Simulation summary

compound & symmetry & case & theory & density of states within about 0.2 eV of the Fermi energy [states/eV per atom] & Fermi-surface average of v$_F$ [10⁵ m/s] \\
\hline
B11 AgZr & P4/nmm & (100) plane strained biaxially by -1.5% & r2SCAN+rVV10 & 0.541 & 4.976 \\